First-principles data

- ordered In0.875Al0.125As (space group R3m, #160), neutral As vacancy (site 4 of 8), 48-atom cell: Hartree-Fock (remark: doubtful) net spin magnetic moment per cell 1 μB
- scheelite-type WBaO4, Ru incorporated on the W sublattice, 10% Ru: AM05 net spin magnetic moment per cell 1.998 μB, maximum local spin moment 1.038 μB
- VMoS3Te (space group P3m1, #156), Sb incorporated on the Mo sublattice (3-fold site), 1 in 6: HSE06 hybrid DFT net spin magnetic moment per cell 5.636 μB, maximum local spin moment 1.373 μB
- ZnCd3Mg2Se6 (space group Cm, #8), neutral Mg vacancy (site 2 of 2), 36-atom cell: r2SCAN+D4 (remark: doubtful: the moment doesn't fit the electron count, so bands are partly filled on this k-mesh) net spin magnetic moment per cell 1.413 μB, maximum local spin moment 0.196 μB
- L12 SnPd3, Rh incorporated on the Sn sublattice, 1 in 8: r2SCAN meta-GGA (remark: doubtful) net spin magnetic moment per cell 0.475 μB, maximum local spin moment 0.305 μB
- Na2FeBr4 (space group Cmmm), Cl substituting for Br (5-fold site), 25% Cl: HSE06 hybrid DFT net spin magnetic moment per cell 4 μB, maximum local spin moment 3.695 μB
- Nb3Ba2CsO10 (space group P4/mmm, #123), neutral Ba vacancy, 32-atom cell: SCAN net spin magnetic moment per cell 2 μB, maximum local spin moment 0.513 μB
- ordered NaGaS0.5Se1.5 (space group C2, #5), neutral Ga vacancy, 48-atom cell: r2SCAN meta-GGA net spin magnetic moment per cell 1 μB, maximum local spin moment 0.272 μB
- Hf2InCuO6 (space group R3, #146), neutral In antisite on the Hf site (site 1 of 2), 40-atom cell: RS-DDH (remark: doubtful) net spin magnetic moment per cell 1 μB
- LuLiRb2Cl6 (space group Fm-3m, #225), S incorporated on the Cl sublattice, 1 in 24: vdW-DF-cx net spin magnetic moment per cell 0.999 μB, maximum local spin moment 0.463 μB
- GaAl4N5 (space group Cm), neutral N-on-Al antisite (site 1 of 4), 50-atom cell: DFT (PBEsol) net spin magnetic moment per cell 0.000 μB, maximum local spin moment 0.090 μB
- L12 Fe3Pt (space group Pm-3m), Ag substituting for Fe, 1 in 24: MS1 (remark: doubtful) net spin magnetic moment per cell 69.25 μB
- ordered In0.25Al0.75As0.25Sb0.75 (space group Pm, #6), neutral Sb vacancy (next to 2 Al and 2 In), 32-atom cell: DFT-LDA (remark: doubtful) net spin magnetic moment per cell 0.000 μB, maximum local spin moment 0.000 μB
- BPSe4 (space group I-4, #82), neutral native P interstitial, 30-atom cell: DFT (PBEsol) (remark: doubtful) net spin magnetic moment per cell 0.327 μB, maximum local spin moment 0.056 μB
- ZnLa2BaS5 (space group I4/mcm, #140), Ce incorporated on the La sublattice, 1 in 8: DFT (PBEsol) net spin magnetic moment per cell 0.951 μB, maximum local spin moment 0.857 μB
- ordered Hf0.5Ti0.5SiO4 (space group Immm, #71), neutral O vacancy (next to 1 Hf, 1 Si and 1 Ti), 48-atom cell: DFT (PBEsol) (remark: doubtful) net spin magnetic moment per cell 0.222 μB, maximum local spin moment 0.241 μB
- Cd5MgS2Se4 (space group R3, #146), P incorporated on the Se sublattice (next to 3 Cd and 1 Mg), 1 in 8: r2SCAN+D3(BJ) net spin magnetic moment per cell 1 μB, maximum local spin moment 0.425 μB
- Sr3V2O8 (space group R-3m), In substituting for Sr (10-fold site), 8.33% In: DFT (PBEsol) net spin magnetic moment per cell 1 μB, maximum local spin moment 0.243 μB
- Ga2CoFe (space group P4/mmm, #123), neutral Ga vacancy, 32-atom cell: DFT (PBEsol) (remark: doubtful) net spin magnetic moment per cell 5.648 μB
- infinite-layer NiLaO2, Ba incorporated on the La sublattice, 1 in 8: r2SCAN meta-GGA (remark: doubtful) net spin magnetic moment per cell 6.596 μB, maximum local spin moment 0.827 μB
- Al2NiO4 (space group Fd-3m, #227), Ge incorporated on the Al sublattice, 1 in 16: r2SCAN meta-GGA net spin magnetic moment per cell 15 μB
- ZnCd2Mg3S6 (space group P3m1, #156), Ga incorporated on the Zn sublattice, 1 in 4: MS-B86bl (remark: doubtful: the moment doesn't fit the electron count, so bands are partly filled on this k-mesh) net spin magnetic moment per cell 0.778 μB, maximum local spin moment 0.210 μB
- ZrS2I2, Se incorporated on the I sublattice in a sheet, 1 in 12: r2SCAN meta-GGA net spin magnetic moment per cell 1 μB, maximum local spin moment 0.556 μB
- MgO, Re incorporated on the Mg sublattice, 1 in 27: BEEF-vdW net spin magnetic moment per cell 0.999 μB, maximum local spin moment 0.787 μB
- α-quartz GeO2, Pd incorporated on the Ge sublattice, 1 in 9: TASK net spin magnetic moment per cell 1.998 μB, maximum local spin moment 0.891 μB
- VAu6Cu (space group Pmmm), Pt substituting for Cu, 1 in 4: r2SCAN meta-GGA net spin magnetic moment per cell 0.000 μB, maximum local spin moment 2.759 μB
- monoclinic double perovskite NbScSr2O6, Cl incorporated on the O sublattice (site 2 of 3), 1 in 24: mTASK (remark: doubtful: the moment doesn't fit the electron count, so bands are partly filled on this k-mesh) net spin magnetic moment per cell 0.778 μB, maximum local spin moment 0.201 μB
- Al2B6N5P3 (space group P3m1, #156), S incorporated on the P sublattice (site 1 of 3), 16.7% S: DFT-LDA (remark: doubtful) net spin magnetic moment per cell 0.166 μB, maximum local spin moment 0.013 μB
- V2Mn2O7 (space group P-1, #2), neutral O vacancy (4-fold site), 66-atom cell: r2SCAN+rVV10 net spin magnetic moment per cell 62 μB, maximum local spin moment 4.203 μB
- post-perovskite ZnNaF3 (space group Cmcm, #63), neutral F vacancy (site 1 of 2), 30-atom cell: HSE06 hybrid DFT (remark: doubtful) net spin magnetic moment per cell 1 μB
- BiN9 (space group P-1), neutral N vacancy (site 9 of 9), 40-atom cell: DFT-LDA net spin magnetic moment per cell 1 μB, maximum local spin moment 0.528 μB
- NiAs-type MgTe (space group P63/mmc, #194), Si incorporated on the Te sublattice, 1 in 24: DFT (PBEsol) net spin magnetic moment per cell 2 μB, maximum local spin moment 0.663 μB